Computed values

Within DFT-r2SCAN, MnTaO4 (I41md) is found to have a largest atomic magnetic moment of 3.32 μB and a spontaneous magnetization of 0.70 T.